r²SCAN gives NbIr3 (space group Pm-3m) an absorption cross section per unit volume of a small sphere in water from 400 to 700 nm of 5.5 μm²/μm³ and an absorption cross section per unit volume of a small sphere in water from 700 to 1350 nm of 2.9 μm²/μm³. r²SCAN predicts that tetragonal CrFeRh2 (space group I-4m2) has an absorption cross section per unit volume of a small sphere in water from 400 to 700 nm of 8.6 μm²/μm³ and an absorption cross section per unit volume of a small sphere in water from 700 to 1350 nm of 3.1 μm²/μm³. r²SCAN gives Nb6NiRu (space group Pm-3) an absorption cross section per unit volume of a small sphere in water from 400 to 700 nm of 9.0 μm²/μm³ and an absorption cross section per unit volume of a small sphere in water from 700 to 1350 nm of 2.5 μm²/μm³. r²SCAN gives tetragonal TaNi9Sn2 (space group P4/mmm) an absorption cross section per unit volume of a small sphere in water from 400 to 700 nm of 14 μm²/μm³ and an absorption cross section per unit volume of a small sphere in water from 700 to 1350 nm of 2.9 μm²/μm³. r²SCAN predicts that Ti3CSe3 (space group P21/m) has an absorption cross section per unit volume of a small sphere in water from 400 to 700 nm of 13 μm²/μm³ and an absorption cross section per unit volume of a small sphere in water from 700 to 1350 nm of 5.9 μm²/μm³. r²SCAN gives monoclinic Y2Cu2Al3 (space group C2/m) an absorption cross section per unit volume of a small sphere in water from 400 to 700 nm of 17 μm²/μm³ and an absorption cross section per unit volume of a small sphere in water from 700 to 1350 nm of 5.2 μm²/μm³. r2SCAN+rVV10 gives monoclinic La6Se5S (space group C2/m) an absorption cross section per unit volume of a small sphere in water from 400 to 700 nm of 37 μm²/μm³ and an absorption cross section per unit volume of a small sphere in water from 700 to 1350 nm of 16 μm²/μm³. r²SCAN gives Ta8Nb3 (space group C2/m) an absorption cross section per unit volume of a small sphere in water from 400 to 700 nm of 17 μm²/μm³ and an absorption cross section per unit volume of a small sphere in water from 700 to 1350 nm of 3.8 μm²/μm³. r²SCAN gives hexagonal BaRh3Cu2 (space group P6/mmm) an absorption cross section per unit volume of a small sphere in water from 400 to 700 nm of 18 μm²/μm³ and an absorption cross section per unit volume of a small sphere in water from 700 to 1350 nm of 4.0 μm²/μm³. r²SCAN predicts that tetragonal HfAg3Zn12 (space group P4/mmm) has an absorption cross section per unit volume of a small sphere in water from 400 to 700 nm of 11 μm²/μm³ and an absorption cross section per unit volume of a small sphere in water from 700 to 1350 nm of 2.8 μm²/μm³. r²SCAN predicts that tetragonal AgCu2SbSe4 (space group I-42m) has an absorption cross section per unit volume of a small sphere in water from 400 to 700 nm of 12 μm²/μm³ and an absorption cross section per unit volume of a small sphere in water from 700 to 1350 nm of 7.6 μm²/μm³. r²SCAN gives orthorhombic Mg3ZnIn2 (space group Ibam) an absorption cross section per unit volume of a small sphere in water from 400 to 700 nm of 6.8 μm²/μm³ and an absorption cross section per unit volume of a small sphere in water from 700 to 1350 nm of 3.3 μm²/μm³. r²SCAN gives trigonal Co2AlSi2 (space group P-3m1) an absorption cross section per unit volume of a small sphere in water from 400 to 700 nm of 15 μm²/μm³ and an absorption cross section per unit volume of a small sphere in water from 700 to 1350 nm of 8.2 μm²/μm³. r²SCAN predicts that cubic VCrMnAl (space group F-43m) has an absorption cross section per unit volume of a small sphere in water from 400 to 700 nm of 10 μm²/μm³ and an absorption cross section per unit volume of a small sphere in water from 700 to 1350 nm of 3.7 μm²/μm³. r²SCAN gives Cu5ZnAl2 (space group I4/mmm) an absorption cross section per unit volume of a small sphere in water from 400 to 700 nm of 20 μm²/μm³ and an absorption cross section per unit volume of a small sphere in water from 700 to 1350 nm of 2.2 μm²/μm³. r2SCAN+rVV10 predicts that tetragonal BaCaBi (space group I4/mmm) has an absorption cross section per unit volume of a small sphere in water from 400 to 700 nm of 10 μm²/μm³ and an absorption cross section per unit volume of a small sphere in water from 700 to 1350 nm of 3.3 μm²/μm³. r²SCAN predicts that rhombohedral YCu9Ag2 (space group R-3m) has an absorption cross section per unit volume of a small sphere in water from 400 to 700 nm of 20 μm²/μm³ and an absorption cross section per unit volume of a small sphere in water from 700 to 1350 nm of 3.3 μm²/μm³. r²SCAN predicts that tetragonal NbPt14Zn (space group P4/mmm) has an absorption cross section per unit volume of a small sphere in water from 400 to 700 nm of 10 μm²/μm³ and an absorption cross section per unit volume of a small sphere in water from 700 to 1350 nm of 2.7 μm²/μm³. r²SCAN gives monoclinic TaVS (space group P2_1/c) an absorption cross section per unit volume of a small sphere in water from 400 to 700 nm of 11 μm²/μm³ and an absorption cross section per unit volume of a small sphere in water from 700 to 1350 nm of 4.2 μm²/μm³. r²SCAN predicts that monoclinic Ca3Zn4Ga2 (space group C2/m) has an absorption cross section per unit volume of a small sphere in water from 400 to 700 nm of 18 μm²/μm³ and an absorption cross section per unit volume of a small sphere in water from 700 to 1350 nm of 5.9 μm²/μm³. r²SCAN predicts that orthorhombic Y2Ir5Ga4 (space group Fmmm) has an absorption cross section per unit volume of a small sphere in water from 400 to 700 nm of 18 μm²/μm³ and an absorption cross section per unit volume of a small sphere in water from 700 to 1350 nm of 4.9 μm²/μm³. r²SCAN gives rhombohedral Y2Rh3Ge (space group R-3m) an absorption cross section per unit volume of a small sphere in water from 400 to 700 nm of 15 μm²/μm³ and an absorption cross section per unit volume of a small sphere in water from 700 to 1350 nm of 3.6 μm²/μm³. r²SCAN predicts that tetragonal La2CuZn4Si3 (space group P-4m2) has an absorption cross section per unit volume of a small sphere in water from 400 to 700 nm of 12 μm²/μm³ and an absorption cross section per unit volume of a small sphere in water from 700 to 1350 nm of 4.5 μm²/μm³. r2SCAN+U predicts that cubic SrNiO3 has an absorption cross section per unit volume of a small sphere in water from 400 to 700 nm of 39 μm²/μm³ and an absorption cross section per unit volume of a small sphere in water from 700 to 1350 nm of 16 μm²/μm³.